Measurements on GaN (F-43m) find a band gap of 3.3 eV (zincblende, low temperature). zinc-blende GaN (F-43m) was studied in MS2, where its calculated band gap equals 1.9 eV.
Li₄CaMgSi₂ (R3m) was studied in DFT-PBEsol, where its mean atomic volume equals 18 Å³/atom.
Within r²SCAN+rVV10, In2SbBr (P-6m2) is found to have an electronic density of states near the Fermi level (within about 0.2 eV) of 0.401 states/eV per atom.
Within vdW-DF2, Pb2NiN2 (I4/mmm) (at 8 GPa) is found to have an electronic density of states near the Fermi level (within about 0.2 eV) of 0.662 states/eV per atom.